At the PBEsol on HSE06 geometries level, Y_Hf-Sr_Hf in polar orthorhombic HfO2 [Pca21] (charge 0, spin 1/2, about C1 symmetry, nucleus: Sr with 8 O at 2.33 to 2.86 Å, part of the defect, 2.47 Å from the atom with the most spin) (remark: a lower, rearranged state exists; the electron may be partly the host's own) shows a quadrupole coupling eQVzz/h of ⁸⁷Sr of -83.6 MHz and a net spin on the atom (in its Voronoi cell) of 0.000 electrons.
According to DD-PBE0 on HSE06 geometries, C on O's site next to Sr on Hf's site in HfZrO4 [Pc] (polar orthorhombic phase, Hf and Zr in alternate (001) planes, charge -1, spin 1/2, on the O site with 2 Hf and 1 Zr at a mean 2.11 Å, about C1 symmetry, nucleus: Sr with 7 O at 2.36 to 3.06 Å and 1 C at 2.61 Å, part of the defect, 2.61 Å from the atom with the most spin) has a quadrupole coupling eQVzz/h of ⁸⁷Sr of -61.7 MHz and a net spin on the atom (in its Voronoi cell) of 0.009 electrons.
According to DD-PBE0 on HSE06 geometries, F_O-Al_Ti in tetragonal SrTiO3 (charge +1, spin 1/2, on the O site with 4 Sr and 2 Ti at a mean 2.49 Å, about C1 symmetry, nucleus: Sr with 11 O at 2.68 to 2.82 Å and 1 F at 2.94 Å, 2.72 Å from the atom with the most spin) (remark: some of the distortion may be the host's own; the sign means little, as η is near 1) has a quadrupole coupling eQVzz/h of ⁸⁷Sr of 13.4 MHz.